Relaxed structures from a DFT study of interstitial Zn at the P core of the 30° Shockley partial in AlP (F-43m)

They can include metastable forms and reference structures, such as a clean host or a free molecule. Learned potentials proposed many of the starting structures, and made any amorphous part.

The defect in the dipole's cell (Al288P288Zn, charge -1, net moment 1 μB), relaxed in r2SCAN:
577
Lattice="20.7067 -18.9869 0.9243 19.6401 18.9869 -0.847 0 0 15.4947" pbc="T T T"
P 12.065 9.084 -0.364
Al 27.748 9.894 -0.3
P 16.6 5.924 -0.201
P 23.326 5.922 -0.171
Al 18.842 6.708 -0.168
Al 25.556 6.712 -0.224
P 18.819 9.08 -0.18
P 25.525 9.083 -0.225
Al 14.318 9.868 -0.247
Al 21.058 9.869 -0.174
P 14.343 12.243 -0.221
Al 23.299 13.035 -0.166
Al 23.395 3.552 -0.117
P 21.064 12.242 -0.138
Al 16.593 13.031 -0.146
P 16.653 15.402 -0.058
P 23.338 15.41 -0.091
Al 14.606 0.403 0.038
Al 21.292 0.392 0.022
Al 18.902 16.208 -0.034
P 12.378 -0.4 0.104
Al 25.949 -2.756 0.216
Al 12.512 -2.781 0.259
P 28.295 -6.701 0.369
P 10.296 -3.595 0.449
P 30.56 -3.47 0.361
Zn 9.344 -0.672 0.419
Al 10.328 -5.972 0.451
Al 30.54 -5.864 0.457
P 8.095 -6.733 0.58
Al 5.928 -2.775 0.702
Al 32.829 -2.72 0.795
P 6.077 -0.39 0.841
Al 3.861 0.413 0.92
P 39.778 -0.404 1.039
Al 37.567 0.4 1.096
P 32.998 -0.364 1.181
P 4.094 2.781 1.164
Al 6.366 3.552 1.233
P 6.42 5.929 1.325
Al 33.312 3.616 1.42
P 33.353 5.978 1.458
Al 8.682 6.688 1.494
P 11.019 2.724 1.618
P 31.084 2.924 1.572
P 13.214 5.922 1.648
Al 28.885 6.769 1.6
P 28.87 9.128 1.618
Al 10.941 9.902 1.551
Al 13.268 3.549 1.724
P 26.675 5.933 1.707
Al 15.464 6.709 1.724
P 15.449 9.082 1.701
Al 24.407 9.865 1.722
P 29.002 -0.417 1.848
P 17.804 2.765 1.819
P 24.514 2.762 1.825
Al 20.038 3.552 1.832
Al 26.734 3.559 1.76
P 19.97 5.921 1.775
Al 22.205 6.708 1.766
P 22.174 9.078 1.758
Al 17.695 9.869 1.755
P 17.711 12.242 1.791
P 24.398 12.233 1.759
Al 19.952 13.035 1.808
Al 24.65 0.393 1.934
P 20.005 15.408 1.891
Al 22.245 16.215 1.871
P 15.731 -0.397 1.985
P 22.428 -0.402 1.965
Al 17.949 0.398 1.956
P 18.083 -16.212 2.133
Al 20.317 -15.412 2.097
P 20.331 -3.556 2.1
Al 15.846 -2.766 2.116
Al 22.565 -2.769 2.104
Al 11.374 0.423 2.122
P 20.388 -13.038 2.17
Al 15.938 -12.233 2.226
Al 22.629 -12.247 2.18
P 15.944 -9.865 2.249
P 22.654 -9.874 2.203
Al 18.175 -9.081 2.205
Al 24.9 -9.091 2.247
P 18.155 -6.711 2.186
P 24.893 -6.718 2.216
Al 20.388 -5.925 2.17
P 13.628 -3.567 2.194
P 27.096 -3.555 2.19
Al 29.335 -2.729 2.228
Al 31.059 0.649 2.171
Al 13.676 -5.937 2.253
Al 27.138 -5.925 2.283
P 29.408 -9.907 2.378
Al 11.469 -9.099 2.359
P 11.453 -6.735 2.372
P 31.667 -6.694 2.425
Al 6.984 -5.968 2.542
Al 9.229 -2.908 2.498
Al 33.927 -5.934 2.63
P 6.99 -3.607 2.617
P 9.29 -0.557 2.648
P 33.978 -3.562 2.716
Al 36.247 -2.779 2.81
P 2.752 -0.394 2.85
Al 7.168 0.419 2.84
Al 0.537 0.407 2.913
P 36.453 -0.412 3.011
Al 34.235 0.365 3.107
P 7.512 2.759 3.179
P 34.387 2.756 3.321
Al 32.238 6.756 3.409
Al 9.812 3.473 3.493
Al 30.032 3.686 3.544
P 9.813 5.87 3.462
P 29.993 6.036 3.531
P 12.066 9.085 3.51
Al 12.061 6.697 3.563
Al 25.556 6.715 3.648
P 25.525 9.083 3.648
Al 14.317 9.873 3.628
Al 27.751 9.885 3.573
P 14.429 2.761 3.691
P 27.855 2.763 3.687
Al 16.668 3.556 3.74
P 16.602 5.925 3.674
P 23.327 5.922 3.701
Al 18.844 6.709 3.706
P 18.82 9.08 3.693
Al 21.058 9.869 3.7
P 21.064 12.241 3.736
P 14.338 12.251 3.654
Al 16.589 13.034 3.729
Al 23.299 13.035 3.712
Al 27.965 0.376 3.819
P 21.166 2.761 3.778
Al 23.391 3.552 3.754
P 16.643 15.407 3.822
P 23.337 15.407 3.788
Al 18.893 16.21 3.84
P 19.084 -0.397 3.9
P 25.744 -0.402 3.9
Al 14.655 0.401 3.936
Al 21.302 0.392 3.887
P 21.428 -16.206 4.024
Al 23.678 -15.411 4.033
Al 19.201 -2.765 4.025
P 12.47 -0.423 4.034
Al 16.968 -15.421 4.082
P 17.039 -13.043 4.149
P 23.75 -13.036 4.114
Al 19.271 -12.249 4.114
P 19.291 -9.875 4.139
Al 21.528 -9.086 4.137
P 21.515 -6.714 4.114
Al 17.03 -5.926 4.121
Al 23.756 -5.93 4.139
P 16.977 -3.557 4.053
P 23.702 -3.561 4.062
Al 25.941 -2.762 4.096
Al 26.003 -12.257 4.182
P 26.034 -9.876 4.194
Al 14.825 -9.084 4.194
P 14.804 -6.718 4.18
P 28.297 -6.698 4.242
P 30.57 -3.459 4.23
Al 12.531 -2.797 4.151
P 12.598 -9.873 4.275
Al 28.286 -9.087 4.294
Al 10.347 -6.002 4.348
Al 30.543 -5.859 4.329
P 10.347 -3.655 4.393
P 8.103 -6.744 4.458
Al 5.93 -2.773 4.593
Al 32.861 -2.748 4.657
P 6.058 -0.397 4.749
Al 3.86 0.415 4.808
Al 31.119 0.649 4.763
P 39.75 -0.4 4.909
Al 37.532 0.4 4.979
P 4.092 2.784 5.042
P 33.182 -0.426 5.074
Al 6.366 3.552 5.119
P 6.42 5.93 5.201
Al 33.333 3.622 5.28
P 33.36 5.981 5.326
Al 8.682 6.689 5.37
Al 10.94 9.903 5.424
P 11.007 2.701 5.48
P 31.125 2.905 5.458
P 13.21 5.909 5.521
Al 28.88 6.77 5.484
P 28.87 9.124 5.497
Al 13.254 3.529 5.595
Al 26.725 3.559 5.611
P 19.973 5.922 5.649
P 26.671 5.932 5.577
Al 15.458 6.703 5.597
Al 22.207 6.707 5.639
P 15.447 9.078 5.573
P 22.174 9.076 5.632
Al 17.693 9.865 5.627
Al 24.407 9.862 5.597
P 24.399 12.228 5.633
P 17.812 2.767 5.693
P 24.506 2.762 5.695
Al 20.044 3.553 5.707
P 17.709 12.238 5.662
Al 19.949 13.033 5.68
Al 22.235 16.215 5.741
P 22.409 -0.405 5.843
P 29.179 -0.353 5.754
Al 17.985 0.401 5.835
Al 24.623 0.392 5.816
P 19.998 15.405 5.761
P 15.786 -0.402 5.866
Al 11.247 0.359 5.923
P 18.072 -16.212 6.005
Al 20.31 -15.412 5.969
P 20.385 -13.037 6.043
Al 20.386 -5.925 6.044
P 20.328 -3.557 5.975
Al 15.867 -2.771 5.992
Al 22.561 -2.77 5.979
Al 15.943 -12.231 6.098
Al 22.628 -12.245 6.052
P 15.945 -9.864 6.123
P 22.655 -9.871 6.076
Al 18.175 -9.08 6.079
Al 24.902 -9.086 6.121
P 18.153 -6.711 6.06
P 24.9 -6.71 6.09
Al 13.689 -5.95 6.129
P 13.658 -3.584 6.074
P 27.119 -3.534 6.061
Al 29.364 -2.694 6.101
Al 11.479 -9.132 6.234
P 11.48 -6.785 6.247
Al 27.147 -5.911 6.156
P 29.408 -9.906 6.252
P 31.664 -6.693 6.298
Al 6.987 -5.971 6.416
Al 9.225 -2.869 6.356
Al 33.923 -5.933 6.512
P 6.992 -3.616 6.496
P 33.966 -3.56 6.611
Al 36.233 -2.771 6.691
P 9.257 -0.572 6.677
P 2.723 -0.394 6.714
Al 7.168 0.394 6.732
Al 0.521 0.41 6.776
P 36.414 -0.401 6.912
Al 34.197 0.419 7.037
P 7.506 2.748 7.058
P 34.389 2.791 7.206
P 9.812 5.862 7.333
Al 32.239 6.737 7.286
Al 9.807 3.459 7.355
Al 30.007 3.635 7.394
P 29.999 5.996 7.397
Al 12.058 6.693 7.433
P 12.064 9.083 7.382
Al 27.748 9.882 7.447
P 16.602 5.925 7.546
Al 25.555 6.707 7.524
P 25.524 9.075 7.523
Al 14.316 9.867 7.5
P 14.341 12.242 7.525
Al 27.984 0.418 7.638
P 14.432 2.757 7.559
P 27.822 2.782 7.552
Al 16.666 3.555 7.61
Al 23.396 3.551 7.631
P 23.326 5.92 7.577
Al 18.843 6.709 7.579
P 18.818 9.079 7.567
Al 21.056 9.868 7.573
P 21.059 12.239 7.609
Al 16.59 13.03 7.6
Al 23.293 13.033 7.581
P 25.765 -0.395 7.749
P 21.17 2.761 7.655
P 16.646 15.401 7.688
P 23.325 15.404 7.658
Al 18.893 16.208 7.711
P 12.482 -0.429 7.824
P 19.09 -0.398 7.79
Al 14.657 0.393 7.779
Al 21.304 0.393 7.773
P 21.422 -16.203 7.896
Al 23.673 -15.407 7.907
P 16.984 -3.56 7.936
P 23.707 -3.556 7.934
Al 19.205 -2.766 7.904
Al 16.974 -15.412 7.961
P 17.039 -13.036 8.025
P 23.747 -13.034 7.988
Al 19.272 -12.245 7.988
P 19.291 -9.871 8.013
Al 21.529 -9.083 8.01
P 21.516 -6.711 7.988
Al 17.033 -5.929 8
Al 23.758 -5.926 8.011
Al 12.53 -2.797 8.005
Al 25.948 -2.756 7.963
Al 26.003 -12.26 8.057
P 26.033 -9.879 8.069
Al 14.824 -9.092 8.072
P 14.808 -6.726 8.061
P 28.294 -6.7 8.116
P 30.559 -3.468 8.108
P 12.6 -9.892 8.159
Al 28.284 -9.088 8.167
Al 10.361 -6.043 8.2
Al 30.54 -5.863 8.205
P 10.371 -3.718 8.208
P 8.106 -6.752 8.329
Al 5.914 -2.767 8.453
Al 32.829 -2.719 8.542
P 5.979 -0.392 8.616
Al 3.805 0.421 8.678
P 39.76 -0.404 8.778
Al 37.556 0.401 8.839
P 33 -0.363 8.928
P 4.082 2.786 8.916
Al 6.367 3.539 8.99
P 6.419 5.921 9.078
Al 33.312 3.615 9.17
P 33.353 5.977 9.212
Al 8.681 6.685 9.239
P 11.024 2.711 9.344
P 31.084 2.923 9.321
Al 28.885 6.761 9.348
Al 10.94 9.901 9.297
P 13.215 5.916 9.391
P 15.447 9.08 9.448
P 28.872 9.116 9.366
Al 13.261 3.539 9.46
Al 26.734 3.555 9.508
P 19.97 5.921 9.522
P 26.674 5.928 9.455
Al 15.461 6.706 9.469
Al 22.204 6.707 9.513
P 22.172 9.075 9.505
Al 17.692 9.867 9.502
Al 24.405 9.861 9.467
P 17.705 12.239 9.537
P 24.397 12.227 9.501
P 29.003 -0.416 9.596
P 17.807 2.766 9.565
P 24.513 2.761 9.574
Al 20.039 3.552 9.579
Al 19.946 13.032 9.554
P 19.99 15.404 9.637
Al 22.226 16.212 9.61
P 9.19 -0.584 9.711
P 15.759 -0.4 9.739
P 22.429 -0.402 9.72
Al 11.29 0.36 9.699
Al 17.965 0.4 9.711
Al 24.651 0.392 9.685
Al 20.311 -15.409 9.843
P 18.078 -16.211 9.88
P 20.385 -13.036 9.917
Al 22.626 -12.245 9.926
P 18.155 -6.711 9.939
Al 20.388 -5.925 9.92
P 13.651 -3.579 9.942
P 20.333 -3.556 9.853
P 27.095 -3.555 9.938
Al 15.86 -2.768 9.865
Al 22.566 -2.769 9.855
Al 31.06 0.648 9.92
Al 15.938 -12.234 9.977
P 15.944 -9.866 10.002
P 22.653 -9.872 9.95
Al 18.174 -9.081 9.955
Al 24.899 -9.09 9.994
P 24.892 -6.717 9.963
Al 13.685 -5.946 10.002
Al 27.137 -5.925 10.031
Al 29.335 -2.729 9.976
P 29.407 -9.909 10.125
Al 11.479 -9.133 10.112
P 11.478 -6.785 10.126
Al 9.22 -2.868 10.099
P 31.666 -6.694 10.172
Al 6.984 -5.97 10.278
P 6.992 -3.616 10.35
Al 33.926 -5.934 10.377
P 33.977 -3.562 10.463
Al 7.229 0.372 10.524
Al 36.246 -2.779 10.558
P 2.692 -0.397 10.593
Al 0.497 0.411 10.661
P 36.453 -0.412 10.761
Al 34.235 0.365 10.857
P 7.525 2.726 10.927
P 34.386 2.756 11.071
Al 9.816 3.463 11.212
P 9.816 5.863 11.204
Al 32.239 6.756 11.167
Al 30.032 3.686 11.293
P 29.993 6.036 11.282
Al 12.061 6.695 11.303
P 12.065 9.084 11.256
Al 27.75 9.881 11.316
P 14.425 2.761 11.432
P 27.855 2.763 11.436
P 16.601 5.923 11.42
P 23.326 5.921 11.449
Al 25.555 6.714 11.395
P 18.818 9.078 11.44
P 25.524 9.081 11.394
Al 14.316 9.872 11.374
Al 21.056 9.866 11.446
P 14.337 12.25 11.401
Al 23.293 13.03 11.449
P 21.164 2.76 11.527
Al 16.664 3.553 11.484
Al 23.39 3.551 11.503
Al 18.842 6.707 11.453
P 21.059 12.237 11.481
Al 16.588 13.033 11.477
P 23.324 15.402 11.524
P 25.745 -0.402 11.65
Al 14.614 0.397 11.644
Al 21.299 0.392 11.642
Al 27.967 0.376 11.568
P 16.641 15.406 11.571
Al 18.891 16.21 11.589
P 12.415 -0.421 11.678
P 19.079 -0.397 11.662
P 21.418 -16.203 11.772
Al 16.966 -15.421 11.831
Al 23.669 -15.405 11.778
P 16.976 -3.556 11.812
P 23.703 -3.56 11.812
Al 19.201 -2.765 11.779
Al 25.942 -2.762 11.845
P 17.038 -13.043 11.899
P 23.746 -13.032 11.863
Al 26.002 -12.256 11.927
Al 19.27 -12.249 11.863
P 19.291 -9.875 11.888
P 26.034 -9.876 11.942
Al 14.824 -9.082 11.948
Al 21.528 -9.086 11.885
P 14.804 -6.715 11.939
P 21.515 -6.715 11.864
Al 17.03 -5.924 11.875
Al 23.756 -5.93 11.887
Al 12.522 -2.787 11.865
P 12.598 -9.873 12.043
Al 28.286 -9.089 12.04
P 28.298 -6.699 11.99
P 10.337 -3.655 12.023
P 30.57 -3.459 11.978
Al 10.344 -6.004 12.054
Al 30.543 -5.86 12.077
P 8.101 -6.747 12.196
Al 5.912 -2.781 12.304
Al 32.861 -2.749 12.406
P 5.999 -0.4 12.417
Al 3.818 0.421 12.52
Al 31.121 0.649 12.513
P 39.744 -0.401 12.67
Al 37.528 0.398 12.734
P 33.184 -0.427 12.824
P 4.091 2.784 12.783
Al 6.371 3.548 12.842
P 6.421 5.925 12.946
Al 33.334 3.622 13.032
P 33.361 5.982 13.082
Al 8.684 6.683 13.11
P 11.018 2.724 13.222
P 31.126 2.905 13.207
Al 28.881 6.776 13.233
P 28.868 9.133 13.245
Al 10.94 9.901 13.17
Al 13.264 3.545 13.336
P 13.213 5.919 13.266
P 26.672 5.935 13.325
Al 15.462 6.707 13.343
P 15.449 9.081 13.32
Al 24.405 9.86 13.341
P 17.803 2.765 13.44
P 24.506 2.763 13.443
Al 26.726 3.562 13.359
P 19.97 5.919 13.396
Al 22.204 6.705 13.387
P 22.172 9.075 13.379
Al 17.694 9.867 13.375
P 17.711 12.239 13.409
P 24.392 12.227 13.375
Al 19.952 13.034 13.427
P 29.181 -0.353 13.503
Al 20.038 3.55 13.454
P 20.004 15.406 13.508
Al 22.242 16.214 13.483
P 15.724 -0.395 13.607
P 22.409 -0.405 13.594
Al 11.297 0.39 13.578
Al 17.946 0.398 13.582
Al 24.622 0.393 13.565
Al 20.307 -15.411 13.718
P 20.328 -3.557 13.726
Al 15.846 -2.764 13.739
Al 22.561 -2.77 13.729
P 9.155 -0.568 13.692
P 18.071 -16.213 13.754
P 20.385 -13.038 13.792
Al 15.944 -12.23 13.848
Al 22.627 -12.245 13.801
P 22.656 -9.871 13.825
Al 18.176 -9.08 13.829
P 18.154 -6.711 13.812
P 24.901 -6.709 13.837
Al 20.387 -5.925 13.794
P 13.628 -3.562 13.816
P 27.12 -3.535 13.809
Al 29.365 -2.694 13.849
P 15.946 -9.863 13.875
Al 24.902 -9.085 13.868
Al 13.676 -5.932 13.877
Al 27.148 -5.911 13.903
Al 9.197 -2.917 13.944
P 29.409 -9.911 13.999
Al 11.469 -9.099 13.988
P 11.454 -6.736 13.998
P 31.664 -6.695 14.046
Al 6.978 -5.978 14.149
P 6.974 -3.618 14.218
Al 33.923 -5.934 14.26
Al 7.108 0.428 14.345
P 33.968 -3.561 14.36
Al 36.234 -2.772 14.441
P 2.745 -0.395 14.465
Al 0.535 0.408 14.531
P 36.416 -0.403 14.668
Al 34.199 0.417 14.788
P 7.514 2.745 14.794
P 34.391 2.788 14.955
Al 32.236 6.751 15.034
Al 9.817 3.466 15.096
Al 30.007 3.64 15.142
P 9.814 5.863 15.083
P 29.998 6.002 15.145
Al 12.062 6.696 15.18
P 14.42 2.764 15.31
P 27.823 2.785 15.3
Al 27.985 0.42 15.385
P 21.167 2.761 15.402
Al 16.664 3.554 15.359
P 19.072 -0.398 15.53
P 25.767 -0.394 15.496
P 21.426 -16.205 15.642
Al 23.677 -15.409 15.649
Al 19.196 -2.766 15.65
Al 16.976 -15.414 15.71
P 23.749 -13.036 15.736
Al 19.273 -12.246 15.737
P 21.518 -6.712 15.736
Al 17.027 -5.925 15.746
P 16.969 -3.555 15.68
P 23.709 -3.556 15.681
P 17.042 -13.038 15.773
Al 26.003 -12.258 15.799
P 19.294 -9.873 15.761
P 26.033 -9.878 15.815
Al 14.821 -9.083 15.818
Al 21.531 -9.084 15.759
P 14.798 -6.715 15.806
Al 23.759 -5.926 15.759
P 12.592 -9.871 15.906
Al 28.285 -9.09 15.913
